[r2SCAN] V6SiC4 in Cmcm, No. 63: colour CIELAB (L*) = 76, colour CIELAB (a*) = 1, colour CIELAB (b*) = 3, colour CIELAB (C*) = 4
[r2SCAN] Y4ZrAl5 in P4/mmm, No. 123: colour CIELAB (L*) = 82, colour CIELAB (a*) = 0.00, colour CIELAB (b*) = 3, colour CIELAB (C*) = 3